- GaB3N4 (space group Imm2): GFN1-xTB (tight binding) (remark: doubtful: it relaxed to a cell whose proportions differ from the given one's by over 8%) V/N 11.7 Å³/atom
- FeSc<sub>4</sub> (space group I4/m): PET-OMat-S (machine-learned potential) V/N 21.0 Å³/atom